First-principles data

Crystal  Symmetry  Method  V/N [Å³ per atom]
IrPdPt  C2/m, monoclinic  r²SCAN  15
Rb₃AgZn₂F₉  P3̄m1, trigonal  r²SCAN  15
Cu₃ZnF₇  R3m, rhombohedral  r2SCAN+U  14
Sr₃LaTa₃O₁₂  R3m, rhombohedral  r²SCAN  13
InIBr₂  C2/m, monoclinic  r2SCAN+rVV10  34
Cr₃SeI₆Br  P3m1, trigonal  r2SCAN+U+rVV10  31
LiY4CuO8  Cmmm  r²SCAN  12
Mn2AuC  P63/mmc  r²SCAN  12